Calculated properties

| Crystal | System | Functional | Remark | Result |
|---|---|---|---|---|
| reaction N2H4* → 2 NH2* on Rh(111) precovered with 2.5 Me-amd per nm² | 1.57 nm² cell, Me-amd: N,N'-dimethylacetamidinate | harmonic transition-state theory on optB88-vdW//rev-vdW-DF2 | the same calculation in rev-vdW-DF2 missed its lab check on clean surfaces' barriers | log10 of the forward rate constant in s⁻¹ (200 °C) 7.7; log10 of the forward rate constant in s⁻¹ (300 °C) 8.6; log10 of the forward rate constant in s⁻¹ (400 °C) 9.2; log10 of the backward rate constant in s⁻¹ (300 °C, per site at unit coverages) -3.2 |
| reaction Ru(cymene)(tmm)* + O* → Ru(cyclo[C(C(CH3)2)CHCHC(CH3)CHCH])(tmm)* + OH* on Ru(0001) precovered with 7.5 O per nm² | 1.59 nm² cell, cymene: p-cymene, tmm: trimethylenemethane | harmonic transition-state theory on r2SCAN+rVV10//rev-vdW-DF2 | the same calculation in rev-vdW-DF2 missed its lab check on clean surfaces' barriers; may be too fast, as any rise to the separated fragments isn't counted | log10 of the forward rate constant in s⁻¹ (200 °C, per site at unit coverages) -1.1; log10 of the forward rate constant in s⁻¹ (300 °C, per site at unit coverages) 1.5; log10 of the forward rate constant in s⁻¹ (400 °C, per site at unit coverages) 3.3 |
| reaction CH3CH2OH* → CH3CHOH* + H* on Mo(110) with 1.1 toluene per nm² preadsorbed | in-plane cell area 1.75 nm² | harmonic transition-state theory on rev-vdW-DF2 | this method missed its lab check on clean surfaces' barriers | log10 of the forward rate constant in s⁻¹ (200 °C) 6.6; log10 of the forward rate constant in s⁻¹ (300 °C) 7.6; log10 of the forward rate constant in s⁻¹ (400 °C) 8.3; log10 of the backward rate constant in s⁻¹ (300 °C, per site at unit coverages) 2.8 |
| reaction Ir(EtCp)(chd)* → Ir(EtCp)* + chd* on Ir(100) | chd: 1,3-cyclohexadiene | harmonic transition-state theory on RPBE//rev-vdW-DF2 | an adsorbed state has a lower form, perhaps behind a barrier; a much lower path may exist; DFT didn't follow the whole path | log10 of the forward rate constant in s⁻¹ (200 °C) -25.7; log10 of the forward rate constant in s⁻¹ (300 °C) -19.0; log10 of the forward rate constant in s⁻¹ (400 °C) -14.4 |